Within RPBE ΔSCF on r2SCAN+rVV10 geometries, a Cl atom (bonded to B; accepting 2 H bonds from N; one of 3 alike) of intact adsorbed BCl3 on NH/TiN(111) (1 ML, bulk-continuation N sites) (adsorbed at a surface density of 1.08 × 10¹⁴ per cm²) (remark: not checked against measurements; an idealized termination) is found to have a BE(Cl 2p3/2) + Φ(adsorbate-free surface) − BE(Cl 2p3/2, Cl bonded to B in BCl3 gas) of -5.33 eV.
Within PBEsol ΔSCF on r2SCAN+rVV10 geometries, a Cl atom (in Cl3MoO; bonded to Mo, and to Rh of the surface; one of 2 alike) of the adsorbed product of the step MoOCl4 → MoOCl3* + Cl* on bare (111)-oriented rhodium surface (adsorbed at a surface density of 1.01 × 10¹⁴ per cm²) (remark: not checked against measurements; the product may have lower forms) is found to have a BE(Cl 2p3/2) + Φ(adsorbate-free surface) − BE(Cl 2p3/2, Cl bonded to Mo in MoOCl4 gas) of -2.00 eV.